InGaZnO4 in the amorphous phase, O atom (neighbours In at 2.07 Å (which has 6 O), In at 2.12 Å (6 O), In at 2.21 Å (6 O)), defect-free, quenched sample 6, 1 eV broadening, energy scale calibrated to ZnO's measured peak by r2SCAN with half a core hole (remark: not checked against measurements; a learned potential made the glass) -> peak cross-section of the O K-edge absorption (1st of 2 peaks) 1.11 Mb, peak cross-section of the O K-edge absorption (2nd of 2 peaks) 0.94 Mb